Calculated properties

Bi2Te (space group P-3m1)
functional: LDA
mean atomic volume: 33.0 Å³ per atom

In1 Ni4 Sb1 (space group P-6m2), spin-orbit: if heavy
functional: Ziman's formula (on r²SCAN's electron-phonon coupling, with PBEsol's spin-orbit correction)
(1/ρ)(dρ/dT) of the phonon-limited resistivity at 300 K in r2SCAN with any SOC correction: 0.345 % per K

HfNbO4 (space group I41md)
functional: r2SCAN
magnetic moment per atom: 0.00 μB per atom

Dy1 Pt1 Si1 (space group Pnma), (2 0 1) surface
functional: r2SCAN
vacuum work function: 3.56 eV

HfZr2Co9 (space group R-3m)
functional: r2SCAN
ΔE<sub>f</sub>: -0.16 eV per atom

Ruddlesden-Popper Ba<sub>2</sub>ZrO<sub>4</sub>
functional: DD-r²SCANH with spin-orbit coupling
calculated E<sub>g</sub>: 5.65 eV

As2 Rh1 (space group P2<sub>1</sub>/c), temperature: 300, grain: 20, mass of: As, mass: 28.1
functional: Boltzmann equation in the hybrid HSE06, with As's mass set to 28.1
orientationally averaged lattice thermal conductivity κ<sub>lat</sub> with boundary scattering in 20 nm grains and a modified mass for one element (HSE06-BTE, T = 300 K): 6.90 W/m-K

TiTa2Mo (space group F-43m)
functional: r²SCAN+rVV10
calculated E<sub>g</sub>: 0.00 eV

TiV2N (space group P4/nmm)
functional: r2SCAN
largest local moment: 0.98 μ_B
J<sub>s</sub>: 0.00 T
Fermi-level spin polarization magnitude: 0.00 %
FM stabilisation energy against the most favourable competing order: -38 meV per magnetic atom

La1 Li2 O7 Ta2 (space group I4/mmm), (1 0 3) surface
functional: r2SCAN
surface energy γ: 0.98 J/m2

O11 Sr1 Zr5 (space group Cmcm)
functional: r2SCAN
ΔE<sub>f</sub>: -3.64 eV per atom

N4 Sc1 Ti3 (space group Cmmm)
functional: PBEsol with the coupling to phonons
electronic specific heat coefficient γ: 11.04 mJ/(mol K²)